DFT results

At the PET-OMAD-S (machine-learned potential) level, zinc thallium selenide (ZnTl2Se4) (space group P-42m, No. 111) shows a G_Hill of 16.77 GPa, a Young's modulus (Voigt–Reuss–Hill average) of 43.04 GPa, a C11 of 46.92 GPa, a C12 of 24.99 GPa, a C13 of 27.58 GPa and a C33 of 44.01 GPa.